Within HSE06, a P vacancy near the HfO2/InP(001) (In-terminated) interface (2.0 Å into the InP from interface 2, the lower cation-terminated (001) face of InP against HfO2, at a site bonded to 4 In) (remark: one site in one model; includes a wider rearrangement of the stack; this method missed its lab check) is found to have a defect level above the InP VBM for a change of charge from 0 to -1 with atoms frozen in the initial-state geometry of 1.66 eV, a reorganization energy in the final charge state, q = 0 → -1 of 0.47 eV, a defect level above the InP VBM for a change of charge from -1 to 0 with atoms frozen in the initial-state geometry of 0.72 eV, a reorganization energy in the final charge state, q = -1 → 0 of 0.46 eV and a mass-weighted distortion ΔQ (0/-1) of 4.7 amu^½ Å.
Within HSE06, an In-site vacancy near the interface of Al2O3 atop In-terminated InP(001) (interface 1 (Al2O3 on the upper cation-terminated (001) face of InP), 0.2 Å into InP, bonded to 3 O + 2 P) (remark: one site in one model; a metastable level; not converged with the cell's size; a charge may be bound only by the small cell; this method missed its lab check) is found to have a defect level above the InP VBM for a change of charge from -2 to -3 with atoms frozen in the initial-state geometry of 1.40 eV, a reorganization energy in the final charge state, q = -2 → -3 of 0.32 eV, a defect level above the InP VBM for a change of charge from -3 to -2 with atoms frozen in the initial-state geometry of 0.82 eV, a reorganization energy in the final charge state, q = -3 → -2 of 0.26 eV and a mass-weighted distortion ΔQ (-2/-3) of 4.0 amu^½ Å.